First-principles data

Crystal & Symmetry & Theory & Remark & Formation enthalpy [eV atom⁻¹] \\
\hline
orthorhombic RhTi$_{3}$ & Cmcm & vdW-DF & - & -0.5 \\
CsKRb2Ag4Te4 & I4mm & AM05 & doubtful: it includes the strain energy of another functional's geometry & -0.6 \\
triclinic Zn$_{2}$Ge$_{2}$P$_{2}$SbAs & P1 & DFT (r2SCAN) & - & -0.2 \\
monoclinic Nb$_{2}$HfSnS$_{8}$ & P2/m & HSE06+D3(BJ) & - & -1.1 \\
monoclinic BiSbAlS$_{4}$Br & Cm & SevenNet-l3i5+D3(BJ) (machine-learned potential) & - & -0.8 \\
In5N2As3 & I-4m2 & DFT (PBEsol) & - & 0.0 \\
tetragonal CuAu$_{3}$Cl$_{4}$ & I$\bar{4}$2m & DFT (r2SCAN) & - & -0.1 \\
trigonal MnCaCs$_{2}$Br$_{6}$ & P$\bar{3}$m1 & DFT (LDA) & doubtful: it includes the strain energy of another functional's geometry & -2.0 \\
MnCu2SnTe3Se & Cm & hybrid DFT (HSE06) & - & -0.4 \\
trigonal TiZr$_{5}$O$_{3}$ & P31m & SevenNet-0 (machine-learned potential) & - & -1.8 \\
LaAuAs & P63/mmc & optPBE-vdW & - & -1.0 \\
monoclinic Al$_{2}$Cd$_{4}$AsPN$_{8}$ & Pm & DFT (r2SCAN) & - & -0.4 \\
monoclinic Hg$_{2}$Ge$_{2}$P$_{3}$As & C2 & PET-OMat-S (machine-learned potential) & - & 0.0 \\
rhombohedral Sn$_{4}$S$_{6}$SeTe & R3m & PET-OMat-S (machine-learned potential) & - & -0.3 \\
tetragonal AlAgSr$_{2}$ & P4/mmm & hybrid DFT (HSE06) & doubtful: it includes the strain energy of another functional's geometry & -0.1 \\
trigonal WZrBaO$_{6}$ & P312 & r2SCAN+rVV10 & - & -3.1 \\
monoclinic Sn$_{3}$TiSe$_{8}$ & P2/m & DFT (r2SCAN) & doubtful: it includes the strain energy of another functional's geometry & -0.6 \\
NiBiIn4 & P4/mmm & rev-vdW-DF2 & doubtful: it includes the strain energy of another functional's geometry & 0.0 \\
monoclinic AuAg$_{5}$Mg$_{3}$Ca$_{3}$ & Cm & hybrid DFT (HSE06) & - & -0.3 \\
TiNb3Al4 & Pm & r2SCAN-L & - & -0.3 \\
monoclinic CdNaCsO$_{2}$ & C2/m & MACE-MPA-0 (machine-learned potential) & - & -1.2 \\
tetragonal SnCaS$_{2}$ & P4/mmm & RPA@r2SCAN & doubtful: it includes the strain energy of another functional's geometry & -1.5 \\
cubic BiCo$_{4}$In$_{4}$Sb$_{3}$ & P$\bar{4}$3m & hybrid DFT (HSE06) & - & 0.2 \\
Y3Rh2In & P4/mmm & PET-OMAD-S (machine-learned potential) & - & -0.7 \\
tetragonal Co$_{4}$Lu$_{3}$LaSi$_{4}$ & I4mm & DFT (PBEsol) & - & -0.8 \\
hexagonal AlZnTi$_{4}$N$_{2}$ & P$\bar{6}$m2 & DFT (PBEsol) & - & -1.2 \\
monoclinic Cd$_{2}$Sn$_{2}$STe$_{2}$Se & Pm & vdW-DF2 & - & -0.4 \\
hexagonal AgCuSr$_{2}$P$_{2}$ & P$\bar{6}$m2 & DFT (r2SCAN) & - & -0.9 \\
tetragonal AgRb$_{2}$F$_{5}$ & P4/mmm & DFT (r2SCAN) & - & -2.1 \\
hexagonal CoMoSi & P$\bar{6}$2m & MACE-MPA-0 (machine-learned potential) & - & -0.5 \\
rhombohedral Ge$_{3}$SnTe$_{4}$ & R$\bar{3}$m & MACE-MPA-0 (machine-learned potential) & - & -0.2 \\
InNbO4 & C2/m & vdW-DF-cx & doubtful: it includes the strain energy of another functional's geometry & -2.3 \\